We ran HSE06 on triclinic intermetallic Pd₂Ni (P1̄, No. 2) and found that its density of states within about 0.4 eV of the Fermi energy is 0.356 states/eV per atom, its near-E_F spin polarization is -44.62 % and its maximum site-projected spin moment is 1.404 μB. When orthorhombic intermetallic Au₂Cu₄MgZn (C222, No. 21) is calculated with r2SCAN, the density of states within about 0.4 eV of the Fermi energy is 0.278 states/eV per atom, the Voigt–Reuss–Hill shear modulus is 36.34 GPa, the aggregate Young's modulus Y (VRH) is 99.93 GPa, the ΔE_mix vs. I4̄m2 AuCu₂Zn and I4̄m2 AuCu₂Mg is 5.492 meV/atom, the isotropic Poisson ratio (VRH) is 0.375 and the longitudinal sound velocity v_l (polycrystalline) is 4.064 km s⁻¹. When rhombohedral intermetallic CaCuZnAl (R3m, No. 160) is calculated with MGGAC, the density of states within about 0.4 eV of the Fermi energy is 0.376 states/eV per atom. We ran PBEsol on Ti_Mn in cubic chromium manganese silicide CrMn₂Si (Fm3̄m, No. 225) (1/16 substitution) and found that its density of states within about 0.4 eV of the Fermi energy is 0.863 states/eV per atom. We ran r2SCAN on hexagonal Y₆Cu₆Te₂Se (P6̄2m, No. 189) and found that its density of states within about 0.4 eV of the Fermi energy is 0.604 states/eV per atom and its ΔE_mix vs. P6̄m2 Y₂Cu₂Te and P6̄m2 Y₂Cu₂Se is 6.147 meV/atom. We ran MGGAC on S_Se (4-fold site) in orthorhombic barium magnesium copper selenide BaMgCuSe₃ (Cmcm, No. 63) (1/18 substitution) and found that its density of states within about 0.4 eV of the Fermi energy is 0.658 states/eV per atom. We ran r2SCAN on Sn_In (site 6 of 6) in triclinic IrIn₆Se₂S (P1, No. 1) (doped with 3.33% tin) (remark: doubtful: the cells may differ in a second way, such as a distortion that only some of them made, so their differences needn't come from the stated change) and found that its density of states within about 0.4 eV of the Fermi energy is 0.182 states/eV per atom. We ran PBEsol on monoclinic iridium bismuth oxide IrBi₂O₆ (Pc, No. 7) and found that its density of states within about 0.4 eV of the Fermi energy is 0.509 states/eV per atom. We ran r2SCAN+rVV10 on monoclinic intermetallic Hf₂CoSn (P2₁/m, No. 11) and found that its density of states within about 0.4 eV of the Fermi energy is 0.696 states/eV per atom. When AgInS2 (Pmn21) is calculated with PBEsol, the density of states within about 0.4 eV of the Fermi energy is 0.080 states/eV per atom. When Fe_Mn in tetragonal intermetallic TiMnAl₂ (P4/mmm, No. 123) (1/8 substitution) is calculated with BEEF-vdW, the density of states within about 0.4 eV of the Fermi energy is 0.770 states/eV per atom, the near-E_F spin polarization is -21.06 %, the net magnetic moment of the simulation cell (spin only) is 19.31 μB and the maximum site-projected spin moment is 2.387 μB. We ran r2SCAN on Ni8AgCu4Sn3 (Pmmm) and found that its density of states within about 0.4 eV of the Fermi energy is 0.453 states/eV per atom. When neutral V_Cu in cubic intermetallic TiIrCuAl (F4̄3m, No. 216) (32-atom simulation cell) is calculated with r2SCAN+SOC, the density of states within about 0.4 eV of the Fermi energy is 0.647 states/eV per atom. We ran HISS on a neutral Zr-on-Fe antisite in ScZr2Fe (P4mm) (32-atom cell) and found that its density of states within about 0.4 eV of the Fermi energy is 0.615 states/eV per atom, its near-E_F spin polarization is 4.17 %, its net magnetic moment of the simulation cell (spin only) is 7.786 μB and its maximum site-projected spin moment is 2.683 μB. We ran r2SCAN+D3(BJ)-ATM on Hg_Au in tetragonal intermetallic V₂MoAu (P4/mmm, No. 123) (1/8 substitution) and found that its density of states within about 0.4 eV of the Fermi energy is 1.021 states/eV per atom. We ran HSE06 on La4GeTe3 (Cmmm) and found that its density of states within about 0.4 eV of the Fermi energy is 0.361 states/eV per atom. When Bi_S in rhombohedral V₂CS₂ (R3̄m, No. 166) (1/14 substitution) is calculated with vdW-DF-cx, the density of states within about 0.4 eV of the Fermi energy is 0.414 states/eV per atom. We ran HSE06 on neutral Hᵢ in trigonal tantalum niobium nitride TaNbN (P3̄m1, No. 164) (24-atom simulation cell) and found that its density of states within about 0.4 eV of the Fermi energy is 0.349 states/eV per atom. When orthorhombic intermetallic Ta₂NbWIr (Fmm2, No. 42) is calculated with HSEsol+SOC, the density of states within about 0.4 eV of the Fermi energy is 0.457 states/eV per atom. We ran LDA on In_Al (next to 6 Al, 3 Co, 2 Ni and 3 Rh) in trigonal intermetallic RhCoNiAl₃ (P3m1, No. 156) (doped with 5.56% indium) and found that its density of states within about 0.4 eV of the Fermi energy is 0.595 states/eV per atom and its maximum site-projected spin moment is 0.001 μB. When neutral Cᵢ in monoclinic intermetallic Pd₅Au (C2/m, No. 12) (36-atom simulation cell) is calculated with r2SCAN+SOC, the density of states within about 0.4 eV of the Fermi energy is 1.277 states/eV per atom. When In_Zn (site 3 of 3) in tetragonal calcium zinc gallium silicide Ca₂Zn₄Ga₃Si (P4̄m2, No. 115) (1/12 substitution) is calculated with r2SCAN, the density of states within about 0.4 eV of the Fermi energy is 0.286 states/eV per atom. When orthorhombic Hf₂ScPdCu₂Zn₃ (Amm2, No. 38) is calculated with r2SCAN, the density of states within about 0.4 eV of the Fermi energy is 0.673 states/eV per atom. When a neutral Se vacancy (site 2 of 9) in Pt5SSe9 (P3m1) (60-atom cell) is calculated with HSE06+D3(BJ), the density of states within about 0.4 eV of the Fermi energy is 0.156 states/eV per atom. When Pb_Nb in trigonal niobium boride NbB₂ (P3̄m1, No. 164) (1/18 substitution) is calculated with PBEsol, the density of states within about 0.4 eV of the Fermi energy is 0.341 states/eV per atom. When Sc_Ti in L12 TiPd₃ (doped with 25% scandium) is calculated with r2SCAN-L (remark: doubtful: the average over energy may be far from the value at the Fermi level itself, and can even change the other way), the density of states within about 0.4 eV of the Fermi energy is 0.264 states/eV per atom. When monoclinic intermetallic Sc₂AgGa₂ (C2/m, No. 12) is calculated with r2SCAN, the density of states within about 0.4 eV of the Fermi energy is 0.580 states/eV per atom. We ran optPBE-vdW on neutral V_B in hexagonal nickel boride Ni₇B₃ (P6₃mc, No. 186) (40-atom simulation cell) and found that its density of states within about 0.4 eV of the Fermi energy is 0.693 states/eV per atom. We ran vdW-DF-C09 on orthorhombic Ba₄Y₄SbAs₃ (Amm2, No. 38) and found that its density of states within about 0.4 eV of the Fermi energy is 1.077 states/eV per atom. When Mo2V2S3Te5 (P3m1) is calculated with LDA, the density of states within about 0.4 eV of the Fermi energy is 0.443 states/eV per atom, the near-E_F spin polarization is -9.35 % and the maximum site-projected spin moment is 0.475 μB. When Co substituting for Fe (site 2 of 3) in Hf6Fe5Ni (C2/m) (1 in 10) is calculated with r2SCAN (remark: doubtful: the cells may be in different spin or electronic states, so their differences needn't come from the stated change), the density of states within about 0.4 eV of the Fermi energy is 0.562 states/eV per atom and the net magnetic moment of the simulation cell (spin only) is 5.803 μB. When hexagonal Ti₆CuTeSe (P6̄, No. 174) is calculated with SG4, the density of states within about 0.4 eV of the Fermi energy is 0.846 states/eV per atom and the ΔE_mix vs. P6̄2m Ti₆CuTe₂ and P6̄2m Ti₆CuSe₂ is 4.815 meV/atom.